Relaxed structures from a DFT study of these cases:
- an O vacancy with added 2 H near the interface of orthorhombic HfO2(100) on amorphous SiO2
- an O vacancy near the interface of orthorhombic HfO2(100) on amorphous SiO2

They can include metastable forms and reference structures, such as a clean host or a free molecule. Learned potentials proposed many of the starting structures, and made any amorphous part.

A periodic cell (H2Hf50O173Si37), relaxed in r2SCAN:
262
Lattice="11.2608 0 0 0.0512 11.2991 0 0 0 25.829" pbc="T T T"
O 9.642 7.978 0.002
O 11.161 10.232 0.036
O 6.711 1.072 0.113
O 2.87 6.019 0.16
O 4.928 7.65 0.226
O 9.274 1.883 0.261
O 0.337 6.764 0.324
O 7.232 8.849 0.279
O 4.87 4.149 0.406
O 2.449 10.924 0.396
Hf 2.409 1.843 0.948
Hf 9.073 4.106 0.931
Hf 1.089 4.955 0.946
Hf 3.544 9.301 1.1
Hf 11.25 8.58 1.185
Hf 5.884 2.787 1.329
Hf 4.617 5.873 1.284
Hf 6.807 10.7 1.253
Hf 10.425 0.614 1.432
Hf 8.198 7.381 1.403
O 8.757 10.7 1.748
O 4.23 1.596 1.785
O 10.864 3.676 1.827
O 6.553 6.188 1.867
O 1.848 8.42 1.894
O 7.671 3.318 2.394
O 2.019 3.395 2.424
O 5.327 10.053 2.406
O 0.95 1.09 2.455
O 8.86 5.585 2.567
O 9.896 7.901 2.553
O 6.472 1.016 2.707
O 3.215 5.567 2.655
O 4.15 7.884 2.656
O 10.998 10.192 2.675
O 0.72 6.1 2.948
O 5.293 3.989 3.02
O 7.486 8.612 3.01
O 3.022 10.67 3.03
O 9.764 1.617 3.109
Hf 4.604 0.513 3.604
Hf 0.264 2.84 3.603
Hf 7.032 5.097 3.629
Hf 2.413 7.296 3.613
Hf 9.24 9.657 3.713
Hf 7.921 1.806 4.006
Hf 3.422 4.057 4.005
Hf 10.264 6.277 4.01
Hf 5.635 8.558 3.968
Hf 1.263 10.836 3.982
O 3.475 1.956 4.456
O 10.287 4.213 4.504
O 5.796 6.489 4.474
O 1.247 8.745 4.505
O 8.059 11.049 4.524
O 0.5 1.288 5.027
O 7.267 3.554 5.036
O 5.037 10.316 5.023
O 2.736 5.804 5.109
O 9.527 8.075 5.052
O 1.661 3.542 5.192
O 8.427 5.807 5.202
O 6.139 1.292 5.285
O 3.926 8.05 5.257
O 10.672 10.335 5.256
O 4.649 4.243 5.716
O 0.161 6.505 5.729
O 6.91 8.785 5.698
O 2.439 11.037 5.734
O 9.114 2.011 5.753
Hf 2.285 1.801 6.263
Hf 9.064 4.071 6.272
Hf 4.554 6.322 6.266
Hf 0.073 8.598 6.266
Hf 6.813 10.853 6.273
Hf 10.314 0.622 6.606
Hf 5.833 2.862 6.635
Hf 1.359 5.113 6.641
Hf 8.089 7.402 6.591
Hf 3.622 9.636 6.62
O 10.891 3.951 7.143
O 6.393 6.21 7.112
O 1.907 8.488 7.135
O 4.105 1.726 7.173
O 8.636 10.76 7.158
O 0.827 1.131 7.611
O 9.867 7.927 7.641
O 5.383 10.193 7.647
O 7.605 3.427 7.691
O 3.147 5.631 7.675
O 8.751 5.665 7.827
O 11.006 10.173 7.827
O 6.487 1.141 7.918
O 1.99 3.367 7.86
O 4.253 7.934 7.867
O 9.721 1.722 8.394
O 5.25 3.933 8.408
O 0.766 6.223 8.355
O 7.496 8.511 8.352
O 3.046 10.765 8.389
Hf 4.7 0.645 8.94
Hf 0.174 2.856 8.895
Hf 6.923 5.207 8.895
Hf 2.494 7.383 8.879
Hf 9.197 9.695 8.873
Hf 10.174 6.389 9.186
Hf 1.205 10.815 9.189
Hf 7.879 1.922 9.3
Hf 3.428 4.014 9.294
Hf 5.67 8.656 9.287
O 5.651 6.558 9.694
O 1.226 8.727 9.67
O 10.261 4.327 9.79
O 3.477 1.96 9.948
O 8.216 11.209 9.923
O 0.565 1.236 10.168
O 2.722 5.781 10.235
O 9.573 8.123 10.236
O 5.104 10.419 10.236
O 7.258 3.714 10.377
O 8.374 5.963 10.395
O 10.656 10.325 10.369
O 1.545 3.534 10.452
O 6.127 1.451 10.556
O 3.854 8.156 10.58
O 4.608 4.274 11.048
O 6.938 8.886 10.965
O 9.07 2.2 11.058
O 0.032 6.502 11.069
O 2.221 10.846 11.149
Hf 4.441 6.365 11.45
Hf 0.139 8.631 11.42
Hf 9.012 4.264 11.466
Hf 2.139 1.638 11.551
Hf 6.669 10.917 11.614
Hf 9.869 0.427 11.664
Hf 1.232 5.06 11.77
Hf 8.21 7.554 11.851
Hf 5.924 3.051 12.079
O 6.379 6.304 12.156
Hf 3.316 9.54 12.301
O 1.782 8.311 12.385
O 10.815 3.873 12.454
O 8.406 10.888 12.514
O 2.837 5.912 12.762
O 3.499 0.987 12.925
O 2.154 3.355 12.94
O 9.9 8.248 12.89
O 8.836 5.806 12.986
O 10.983 10.464 12.977
O 6.112 1.245 13.064
Si 11.192 2.382 13.13
O 5.184 10.331 13.07
O 7.539 3.781 13.175
O 4.603 7.612 13.241
H 9.773 1.716 13.308
O 4.688 3.48 13.6
Si 6.108 7.137 13.592
O 7.286 8.199 13.567
Si 4.816 0.507 13.754
O 0.727 5.883 13.887
Si 10.325 9.389 14.005
Si 7.878 5.107 14.131
H 11.253 6.47 14.095
Si 3.2 3.514 14.213
O 2.76 9.892 14.223
Si 2.313 6.178 14.311
O 6.535 5.925 14.627
O 0.207 2.621 14.702
O 0.321 8.756 14.811
O 2.904 4.889 15.049
O 9.183 9.658 15.118
O 2.505 7.461 15.225
Si 1.892 8.977 15.205
O 4.814 0.708 15.376
O 2.924 2.385 15.352
O 8.781 4.945 15.464
O 0.396 0.291 15.971
Si 11.206 1.839 16.069
Si 4.129 1.89 16.298
O 9.607 1.81 16.378
O 9.51 7.352 16.367
O 5.096 3.192 16.519
Si 9.186 8.942 16.587
Si 9.437 5.771 16.71
O 1.785 9.535 16.743
O 10.864 5.07 17.035
O 0.697 2.688 17.227
Si 0.543 10.489 17.168
O 7.537 3.082 17.306
O 7.753 9.112 17.37
O 10.404 9.664 17.397
Si 8.808 2.207 17.722
Si 6.077 3.577 17.743
O 3.663 1.46 17.807
Si 11.171 3.829 18.057
O 8.661 5.586 18.096
O 6.13 5.148 18.172
O 0.743 0.069 18.507
O 8.31 0.882 18.491
O 9.82 3.105 18.625
Si 7.066 8.909 18.851
O 5.599 2.708 19.022
Si 7.372 5.818 19.011
O 5.451 9.02 19.133
Si 4.245 1.863 19.287
O 0.781 4.318 19.301
O 7.347 7.393 19.296
O 1.323 6.892 19.664
O 7.75 9.998 19.831
Si 8.463 0.115 19.9
O 0.6 9.361 20.015
Si 0.331 10.935 19.993
O 4.64 0.521 20.074
O 10.044 11.175 20.254
O 3.324 2.696 20.354
O 7.526 5.09 20.439
Si 1.217 5.43 20.355
O 3.105 8.73 20.423
Si 1.574 8.225 20.553
Si 4.713 8.78 20.578
O 2.677 5.127 20.947
O 1.058 0.464 21.117
O 7.905 1.053 21.071
O 5.129 4.375 21.171
O 5.214 7.431 21.325
Si 3.619 3.921 21.411
O 0.205 5.509 21.624
Si 4.7 0.184 21.662
Si 6.616 4.654 21.7
O 5.132 9.925 21.651
O 1.062 7.937 22.07
O 7.25 3.314 22.309
O 3.3 0.407 22.382
Si 7.241 1.712 22.357
O 5.748 1.114 22.466
Si 1.733 0.668 22.553
O 6.505 5.796 22.845
Si 0.453 6.609 22.798
Si 5.463 7.038 22.88
O 3.442 3.671 23.012
O 1.446 2.151 23.136
O 4.076 6.707 23.626
O 8.088 1.374 23.708
O 10.352 6.751 23.651
O 6.162 8.244 23.732
O 1.245 10.894 23.653
O 1.61 6.207 23.837
Si 2.566 2.859 24.116
Si 2.812 6.962 24.642
O 3.354 1.746 24.962
Si 7.911 1.904 25.208
Si 10.144 6.429 25.243
O 2.635 8.487 25.151
Si 5.859 8.688 25.237
Si 1.15 11.071 25.239
O 1.899 3.583 25.469
O 10.64 4.778 25.491
O 7.426 3.407 25.574
O 5.186 10.11 25.624
O 0.596 1.243 25.756
O 8.598 5.884 25.796

A periodic cell (H2Hf50O173Si37, charge +1, net moment 1 μB), relaxed in r2SCAN:
262
Lattice="11.2608 0 0 0.0512 11.2991 0 0 0 25.829" pbc="T T T"
O 11.162 10.225 0.032
O 6.718 1.051 0.103
O 2.854 6.013 0.151
O 4.912 7.649 0.213
O 9.274 1.867 0.268
O 0.324 6.743 0.319
O 7.222 8.833 0.279
O 4.861 4.128 0.42
O 2.45 10.92 0.4
Hf 2.414 1.832 0.937
Hf 9.071 4.082 0.926
Hf 1.079 4.935 0.937
Hf 3.533 9.284 1.088
Hf 11.245 8.563 1.167
Hf 6.804 10.685 1.248
Hf 5.886 2.763 1.326
Hf 4.606 5.87 1.26
Hf 10.426 0.596 1.43
Hf 8.192 7.361 1.391
O 8.756 10.68 1.749
O 4.229 1.571 1.79
O 10.861 3.656 1.836
O 6.543 6.164 1.863
O 1.838 8.402 1.899
O 7.674 3.293 2.397
O 2.021 3.373 2.43
O 5.323 10.038 2.407
O 0.947 1.07 2.471
O 9.893 7.878 2.539
O 8.854 5.561 2.566
O 4.146 7.864 2.639
O 6.476 0.995 2.708
O 3.232 5.546 2.655
O 10.995 10.169 2.677
O 0.722 6.073 2.948
O 5.298 3.936 3.041
O 7.484 8.59 3.005
O 3.014 10.645 3.047
O 9.767 1.591 3.122
Hf 4.599 0.491 3.598
Hf 0.267 2.812 3.602
Hf 7.025 5.066 3.616
Hf 2.41 7.275 3.599
Hf 9.236 9.631 3.699
Hf 5.626 8.539 3.948
Hf 7.924 1.776 4.003
Hf 3.422 4.026 3.994
Hf 10.261 6.251 3.996
Hf 1.253 10.813 3.984
O 3.466 1.923 4.476
O 10.287 4.181 4.516
O 5.793 6.465 4.469
O 1.237 8.718 4.505
O 8.056 11.02 4.528
O 7.273 3.521 5.04
O 9.526 8.046 5.036
O 5.031 10.291 5.023
O 0.491 1.266 5.067
O 2.732 5.774 5.104
O 1.657 3.513 5.198
O 8.422 5.775 5.194
O 3.914 8.027 5.232
O 6.137 1.26 5.29
O 10.665 10.31 5.274
O 4.65 4.213 5.719
O 0.15 6.47 5.731
O 6.906 8.761 5.687
O 9.11 1.968 5.782
O 2.418 11.012 5.75
Hf 4.553 6.297 6.234
Hf 2.277 1.771 6.269
Hf 9.063 4.034 6.256
Hf 0.07 8.565 6.258
Hf 6.818 10.819 6.262
Hf 10.317 0.582 6.632
Hf 5.836 2.831 6.62
Hf 1.356 5.082 6.627
Hf 8.081 7.372 6.558
Hf 3.61 9.608 6.598
O 6.387 6.179 7.1
O 1.908 8.431 7.115
O 4.103 1.702 7.186
O 10.88 3.923 7.177
O 8.638 10.725 7.172
O 9.856 7.889 7.616
O 5.371 10.167 7.637
O 0.827 1.104 7.699
O 7.604 3.396 7.696
O 3.151 5.595 7.666
O 8.733 5.627 7.814
O 4.262 7.903 7.828
O 6.495 1.105 7.927
O 1.986 3.336 7.854
O 11.01 10.141 7.868
O 7.49 8.482 8.329
O 5.261 3.896 8.408
O 0.761 6.187 8.363
O 3.021 10.72 8.388
O 9.717 1.69 8.457
Hf 2.51 7.359 8.838
Hf 4.693 0.59 8.918
Hf 0.162 2.82 8.907
Hf 6.908 5.191 8.879
Hf 9.2 9.636 8.861
Hf 10.15 6.304 9.139
Hf 3.44 3.983 9.248
Hf 7.85 1.925 9.296
Hf 5.664 8.624 9.253
Hf 1.206 10.805 9.266
O 5.614 6.523 9.666
O 1.255 8.711 9.653
O 10.225 4.264 9.814
O 8.284 11.211 9.942
O 3.482 1.904 9.952
O 2.713 5.738 10.208
O 9.58 8.032 10.176
O 5.104 10.371 10.221
O 0.471 1.232 10.367
O 1.579 3.47 10.414
O 7.24 3.708 10.376
O 8.353 5.945 10.41
O 10.673 10.229 10.44
O 6.119 1.417 10.539
O 3.822 8.116 10.532
O 6.975 8.892 10.905
O 4.588 4.248 11.049
O 11.286 6.409 11.074
O 2.312 10.851 11.128
O 8.972 2.202 11.196
Hf 0.146 8.432 11.339
Hf 4.412 6.346 11.416
Hf 9.762 0.397 11.547
Hf 8.964 4.281 11.496
Hf 2.22 1.626 11.557
Hf 6.638 10.901 11.605
Hf 1.299 4.974 11.698
Hf 8.213 7.602 11.848
Hf 5.939 3.029 12.065
O 6.346 6.416 12.1
Hf 3.336 9.488 12.334
O 10.828 3.881 12.404
O 1.73 8.351 12.402
O 8.355 10.878 12.512
O 2.748 5.959 12.759
O 9.873 8.61 12.763
O 3.568 1.016 12.937
O 2.221 3.321 12.903
H 0.79 0.619 12.997
O 8.784 5.892 13.045
O 6.164 1.241 13.062
O 4.529 7.712 13.141
O 5.195 10.339 13.073
O 7.484 3.884 13.191
O 10.766 11.046 13.245
Si 6.033 7.258 13.522
O 7.248 8.277 13.535
O 4.749 3.455 13.595
Si 4.872 0.515 13.772
Si 11.026 3.99 14.029
O 0.698 5.373 14.001
Si 10.233 9.673 13.992
Si 3.266 3.459 14.193
Si 7.725 5.241 14.157
O 2.799 9.821 14.248
Si 2.211 6.021 14.325
O 6.325 6.02 14.541
O 0.304 2.584 14.595
H 9.76 4.163 14.655
O 0.254 9.004 14.698
O 3.02 4.847 15.033
O 9.088 9.74 15.133
O 2.214 7.368 15.151
Si 1.804 8.958 15.166
O 2.976 2.352 15.346
O 4.883 0.711 15.388
O 8.411 5.218 15.622
O 0.517 0.335 15.973
Si 0.021 1.857 16.02
O 9.675 1.831 16.312
Si 4.186 1.891 16.312
O 5.135 3.207 16.522
O 9.525 7.46 16.453
Si 9.153 9.043 16.607
O 1.731 9.468 16.722
Si 9.354 5.888 16.768
O 10.752 5.042 16.874
O 0.735 2.775 17.15
Si 0.569 10.515 17.163
O 7.583 3.075 17.259
O 7.723 9.185 17.395
O 10.377 9.795 17.377
Si 8.851 2.194 17.665
Si 6.138 3.589 17.736
O 3.719 1.458 17.812
Si 11.148 3.879 17.98
O 6.224 5.157 18.168
O 8.766 5.66 18.239
O 8.347 0.876 18.437
O 0.798 0.079 18.507
O 9.854 3.092 18.576
Si 7.048 8.961 18.878
O 5.653 2.725 19.017
Si 7.405 5.86 19.067
O 0.748 4.434 19.195
O 5.433 9.066 19.156
Si 4.301 1.874 19.291
O 7.325 7.439 19.308
O 1.348 6.941 19.661
Si 8.475 0.159 19.881
O 7.746 10.047 19.853
O 0.57 9.381 20.024
Si 0.342 10.961 19.988
O 4.699 0.541 20.089
O 10.059 11.236 20.233
O 3.351 2.7 20.335
Si 1.208 5.469 20.316
O 7.526 5.141 20.497
O 3.087 8.789 20.457
Si 1.561 8.264 20.569
Si 4.697 8.809 20.598
O 2.652 5.109 20.912
O 7.918 1.133 21.028
O 1.077 0.473 21.118
O 5.123 4.397 21.169
O 5.188 7.443 21.323
Si 3.614 3.928 21.395
O 0.192 5.528 21.584
Si 4.725 0.201 21.678
Si 6.599 4.674 21.731
O 5.131 9.937 21.682
O 1.039 7.95 22.078
Si 7.263 1.735 22.349
O 7.237 3.337 22.34
O 3.32 0.448 22.382
O 5.784 1.11 22.486
Si 1.748 0.675 22.553
Si 0.432 6.606 22.779
O 6.465 5.807 22.88
Si 5.434 7.055 22.878
O 3.432 3.68 22.999
O 1.443 2.15 23.147
O 4.044 6.733 23.62
O 10.332 6.722 23.64
O 8.12 1.382 23.695
O 6.145 8.258 23.724
O 1.268 10.892 23.651
O 1.585 6.198 23.826
Si 2.57 2.863 24.109
Si 2.779 6.96 24.634
O 3.364 1.754 24.961
Si 7.917 1.888 25.199
Si 10.134 6.408 25.232
O 2.596 8.481 25.161
Si 5.85 8.688 25.23
Si 1.154 11.062 25.234
O 1.899 3.575 25.469
O 10.633 4.754 25.491
O 7.423 3.387 25.579
O 5.178 10.107 25.63
O 0.599 1.232 25.764
O 8.593 5.862 25.795
O 9.633 7.961 25.819

A periodic cell (H2Hf50O173Si37), relaxed in r2SCAN:
262
Lattice="11.2608 0 0 0.0512 11.2991 0 0 0 25.829" pbc="T T T"
O 11.153 10.242 0.037
O 6.7 1.093 0.142
O 2.862 6.02 0.158
O 4.923 7.66 0.216
O 9.269 1.922 0.303
O 0.339 6.775 0.305
O 7.233 8.861 0.26
O 4.852 4.157 0.417
O 2.446 10.929 0.391
Hf 2.402 1.861 0.945
Hf 9.07 4.13 0.955
Hf 1.085 4.97 0.952
Hf 3.541 9.298 1.071
Hf 11.248 8.587 1.175
Hf 4.613 5.888 1.284
Hf 6.803 10.704 1.254
Hf 10.426 0.633 1.442
Hf 5.878 2.811 1.353
Hf 8.196 7.399 1.391
O 8.756 10.726 1.745
O 4.222 1.617 1.779
O 10.862 3.705 1.847
O 6.553 6.205 1.862
O 1.849 8.437 1.881
O 7.672 3.341 2.418
O 2.019 3.42 2.429
O 5.311 10.077 2.392
O 0.951 1.116 2.456
O 9.887 7.926 2.54
O 8.859 5.612 2.574
O 4.15 7.907 2.646
O 6.465 1.038 2.72
O 3.216 5.594 2.662
O 11.001 10.211 2.674
O 0.72 6.135 2.941
O 5.293 4.019 3.03
O 7.479 8.655 2.986
O 3.017 10.697 3.036
O 9.771 1.638 3.123
Hf 4.593 0.54 3.599
Hf 0.269 2.868 3.615
Hf 7.034 5.128 3.64
Hf 2.416 7.328 3.612
Hf 9.24 9.688 3.706
Hf 7.921 1.837 4.016
Hf 3.424 4.091 4.019
Hf 10.269 6.31 4.013
Hf 5.634 8.591 3.96
Hf 1.262 10.866 3.983
O 3.483 1.992 4.459
O 10.304 4.249 4.518
O 5.804 6.529 4.471
O 1.247 8.777 4.5
O 8.062 11.08 4.518
O 0.509 1.322 5.034
O 7.273 3.591 5.05
O 9.532 8.111 5.041
O 5.047 10.353 5.019
O 2.738 5.843 5.113
O 1.673 3.574 5.22
O 8.437 5.841 5.203
O 3.929 8.089 5.248
O 6.153 1.331 5.303
O 10.678 10.374 5.259
O 4.654 4.285 5.722
O 0.169 6.545 5.729
O 6.917 8.824 5.687
O 2.451 11.081 5.732
O 9.125 2.051 5.762
Hf 2.301 1.834 6.274
Hf 9.074 4.109 6.282
Hf 4.563 6.363 6.271
Hf 0.075 8.641 6.266
Hf 6.829 10.894 6.272
Hf 10.333 0.668 6.611
Hf 8.09 7.441 6.586
Hf 3.643 9.682 6.611
Hf 5.847 2.907 6.652
Hf 1.365 5.16 6.656
O 6.408 6.236 7.104
O 1.918 8.551 7.123
O 8.651 10.821 7.141
O 4.109 1.78 7.186
O 10.897 3.996 7.172
O 0.846 1.182 7.621
O 9.869 7.977 7.627
O 7.624 3.465 7.704
O 3.155 5.686 7.679
O 5.399 10.249 7.651
O 8.763 5.704 7.83
O 4.276 7.988 7.85
O 11.004 10.228 7.836
O 6.492 1.21 7.934
O 1.986 3.429 7.923
O 0.775 6.293 8.345
O 7.507 8.561 8.332
O 9.75 1.774 8.425
O 5.259 3.983 8.416
O 3.063 10.811 8.385
Hf 0.189 2.924 8.938
Hf 6.945 5.239 8.898
Hf 2.504 7.465 8.864
Hf 9.177 9.766 8.879
Hf 4.726 0.684 8.955
Hf 10.179 6.469 9.171
Hf 1.222 10.872 9.172
Hf 7.909 1.94 9.325
Hf 3.44 4.064 9.324
Hf 5.692 8.731 9.288
O 1.214 8.812 9.648
O 5.704 6.626 9.673
O 8.095 11.217 9.834
O 10.336 4.398 9.851
O 3.506 1.992 9.966
O 0.589 1.306 10.174
O 2.741 5.865 10.221
O 9.582 8.205 10.221
O 5.129 10.482 10.262
O 7.309 3.74 10.389
O 8.411 5.998 10.394
O 10.637 10.442 10.396
O 3.879 8.223 10.516
O 6.154 1.512 10.598
O 1.637 3.579 10.619
O 4.663 4.339 11.024
O 0.037 6.632 10.995
O 6.981 8.95 10.966
O 9.156 2.229 11.128
O 2.234 10.896 11.131
Hf 4.482 6.441 11.408
Hf 0.157 8.717 11.431
Hf 9.042 4.29 11.486
Hf 2.17 1.659 11.561
Hf 6.772 10.978 11.633
Hf 10.149 0.548 11.764
Hf 1.255 5.303 11.763
Hf 8.24 7.589 11.837
Hf 5.913 3.083 12.07
O 6.396 6.375 12.146
O 1.849 8.294 12.285
Hf 3.369 9.569 12.285
H 0.496 1.382 12.502
O 10.839 3.996 12.528
O 8.53 11.117 12.479
O 3.046 5.808 12.763
O 3.499 1.015 12.942
O 9.901 8.266 12.866
O 8.804 5.832 12.987
O 11.041 10.399 13.018
O 6.128 1.304 13.1
O 4.63 7.753 13.146
O 5.221 10.385 13.065
O 7.478 3.829 13.189
O 1.845 3.269 13.312
O 4.533 3.423 13.542
O 7.309 8.28 13.548
Si 6.112 7.242 13.559
O 0.853 5.937 13.675
Si 4.836 0.543 13.754
Si 0.25 3.485 13.916
Si 10.365 9.318 14.041
Si 7.821 5.166 14.122
Si 2.341 6.16 14.244
O 2.751 9.893 14.179
O 10.82 2.097 14.422
Si 3.171 3.51 14.363
O 6.494 6.021 14.608
O 0.359 8.692 14.83
H 0.278 4.281 15.108
O 2.903 4.91 15.12
O 2.612 7.451 15.144
Si 1.935 8.929 15.168
O 9.222 9.622 15.151
O 4.8 0.71 15.383
O 2.866 2.36 15.467
O 8.703 4.935 15.462
O 0.303 0.134 15.945
Si 10.882 1.583 15.969
Si 4.107 1.838 16.351
O 9.43 7.324 16.404
O 9.353 1.458 16.472
O 5.021 3.186 16.538
Si 9.189 8.917 16.626
Si 9.366 5.747 16.717
O 1.851 9.479 16.715
O 0.422 2.606 16.956
O 10.784 5.042 17.055
Si 0.582 10.38 17.164
O 7.462 3.07 17.276
O 7.768 9.141 17.427
O 10.451 9.557 17.44
Si 6.017 3.587 17.744
Si 8.632 2.098 17.765
O 3.687 1.375 17.856
Si 11.055 3.72 17.968
O 8.602 5.519 18.106
O 6.07 5.154 18.17
O 0.893 11.281 18.48
O 8.006 0.902 18.634
O 9.73 2.985 18.574
Si 7.054 8.883 18.889
O 5.569 2.729 19.039
Si 7.324 5.786 19.023
O 5.433 8.988 19.145
O 0.708 4.166 19.217
Si 4.266 1.819 19.325
O 7.334 7.359 19.303
O 1.168 6.789 19.597
O 7.725 9.927 19.926
Si 0.325 10.886 19.945
Si 8.405 0.063 19.952
O 0.56 9.307 20.024
O 10.03 11.181 20.028
O 4.736 0.507 20.117
Si 1.119 5.311 20.272
O 3.054 8.551 20.318
O 3.3 2.622 20.368
O 7.468 5.037 20.441
Si 1.504 8.111 20.485
Si 4.647 8.693 20.555
O 2.604 5.054 20.831
O 0.976 0.419 21.121
O 7.996 0.925 21.23
O 5.057 4.375 21.164
O 5.205 7.372 21.315
Si 3.554 3.891 21.383
O 0.172 5.386 21.601
Si 4.672 0.123 21.694
Si 6.55 4.598 21.697
O 4.956 9.837 21.665
O 1.034 7.82 22.011
O 3.258 0.452 22.338
O 7.14 3.225 22.279
Si 7.224 1.631 22.422
Si 1.685 0.661 22.537
O 5.768 0.948 22.548
Si 0.435 6.506 22.764
O 6.471 5.736 22.852
Si 5.45 6.999 22.876
O 3.358 3.679 22.985
O 1.383 2.14 23.125
O 4.057 6.69 23.62
O 10.342 6.691 23.627
O 6.16 8.208 23.719
O 1.239 10.886 23.654
O 8.098 1.395 23.771
O 1.598 6.157 23.821
Si 2.505 2.857 24.101
Si 2.787 6.942 24.626
O 3.31 1.749 24.937
O 2.619 8.473 25.128
Si 10.141 6.428 25.232
Si 5.86 8.688 25.217
Si 1.144 11.078 25.239
Si 7.904 1.931 25.257
O 1.87 3.587 25.466
O 10.633 4.782 25.506
O 7.41 3.433 25.609
O 5.186 10.113 25.598
O 0.587 1.249 25.757
O 8.594 5.894 25.796
O 9.645 7.983 25.807
